DFT results

Ga$_4$PAs$_2$Sb (R3m); PET-OMat-S (machine-learned potential); shear modulus (Hill average): 35.31 GPa; Young's modulus (Hill average): 87.46 GPa; elastic constant C11: 106.5 GPa; elastic constant C12: 30.95 GPa; elastic constant C13: 27.58 GPa; elastic constant C33: 116.5 GPa